r2SCAN predicts that the hexagonal Mn3N(11-20) surface (P-6m2) (3.8 Å thick) (remark: doubtful) has an E_vac − EF of 3.56 eV.
optB88-vdW gives the (001) surface of Zr4Al (I4/m) (4.2 Å film) an E_vac − EF of 2.78 eV.
r2SCAN gives a thin film exposing the (010) face of AsGeY2 (approximately 11 Å thick, indexed in the ordered unit cell, with Sc on the outermost Y sites) an E_vac − EF of 4.40 eV.
PBEsol predicts that the rutile O2Ru(1 0 0) surface (6.7 Å thick) has an E_vac − EF of 5.67 eV. As measured, O2Ru (P42/mnm) has a work function of 5 eV (approximate, electrode).
PBEsol predicts that the orthorhombic GaSrZn(1 0 0) surface (Imm2) (4.6 Å thick) has an E_vac − EF of 3.03 eV.
HSEsol+SOC predicts that the hexagonal InScZr(10-10) surface (P6_3/mmc) (13.0 Å thick) has an E_vac − EF of 3.62 eV.
r2SCAN gives the tetragonal AlW(0 0 1) surface (P4/nmm) (11.6 Å thick) an E_vac − EF of 3.58 eV.
LDA gives the tetragonal Cr2O8ScY(1 0 0) surface (I-4m2) (10.4 Å thick) an E_vac − EF of 5.11 eV.
LDA gives the tetragonal SnTi2(0 0 1) surface (I4/mmm) (13.5 Å thick) an E_vac − EF of 3.83 eV.
r2SCAN+SOC predicts that the (100) surface of YZrBi (I4/mmm) (6.4 Å film) has an E_vac − EF of 3.44 eV.
r2SCAN gives the (010) surface of Ti5Nb (Amm2) (8.2 Å film) an E_vac − EF of 3.35 eV.
r2SCAN gives the tetragonal FeSc4Zn3(1 1 0) surface (P4/mmm) (11.3 Å thick) (remark: doubtful) an E_vac − EF of 3.77 eV.
HSEsol gives the tetragonal Pd2TiZr(1 1 0) surface (P4/mmm) (6.5 Å thick) an E_vac − EF of 3.90 eV.
MVS predicts that the tetragonal NbScSi(1 0 0) surface (P4/nmm) (3.8 Å thick) has an E_vac − EF of 3.34 eV.
HSE06 predicts that the (001) surface of ScPd4As2 (P42/mnm) (8.0 Å film) has an E_vac − EF of 4.79 eV.
r2SCAN predicts that the monoclinic BBrCl4La4(0 1 0) surface (C2/m) (8.2 Å thick) has an E_vac − EF of 2.16 eV.
r2SCAN+rVV10 predicts that the tetragonal IrNiSn4(1 0 1) surface (P4/mmm) (3.6 Å thick) has an E_vac − EF of 4.22 eV.
HSE12s predicts that the hexagonal Ca3GeIn3Pd2(10-10) surface (P-62m) (6.6 Å thick) has an E_vac − EF of 2.95 eV.
PBEsol predicts that the cubic SmTl(1 1 0) surface (Pm-3m) (11.0 Å thick) has an E_vac − EF of 3.06 eV.
r2SCAN gives the orthorhombic CuPt5(0 1 0) surface (Cmmm) (5.8 Å thick) an E_vac − EF of 5.75 eV.
LDA gives the tetragonal Ba2LaRh(1 0 0) surface (P4/nmm) (12.3 Å thick) an E_vac − EF of 2.59 eV.
PBEsol+SOC gives the trigonal Co9Ta2W(0001) surface (P-3m1) (6.2 Å thick) an E_vac − EF of 4.97 eV.
r2SCAN predicts that the (10-10) surface of Hf2N (P-3m1) (11.1 Å film) has an E_vac − EF of 3.69 eV.
HISS predicts that the orthorhombic CuFePt(1 1 0) surface (Imm2) (8.6 Å thick) (remark: doubtful) has an E_vac − EF of 4.86 eV.
LDA predicts that the (001) surface of LaZn2In (Pmma) (15.3 Å film) has an E_vac − EF of 3.73 eV.
r2SCAN predicts that the tetragonal Ge2Ti2V(1 0 1) surface (P4/mbm) (9.3 Å thick) has an E_vac − EF of 4.08 eV.
r2SCAN+SOC gives the (110) surface of Ba2Sr6Ca (C2/m) (10.8 Å film) an E_vac − EF of 2.35 eV.
mTASK predicts that the cubic Bi2Mg6N(1 1 1) surface (Fm-3m) (20.8 Å thick) has an E_vac − EF of 2.64 eV.
GAM gives the (001) surface of HfAg (P4/nmm) (19.6 Å film) an E_vac − EF of 3.80 eV.
LDA+U gives a free-standing 2D crystal of triclinic CNiO5 (P1) (2L) (remark: doubtful: the run may have ended in a false, metastable or unconverged electronic or spin state) an E_vac − EF of 6.09 eV.
PBEsol predicts that the orthorhombic AsGa5N2P2(1 0 0) surface (Imm2) (5.5 Å thick) (remark: doubtful) has an E_vac − EF of 4.70 eV.
r2SCAN predicts that a (11-20) film of IrCo2Ni (about 8 Å thick, with Ru for the outermost Co) (remark: doubtful: this method may have relaxed the cell to another structure than the given one) has an E_vac − EF of 4.64 eV.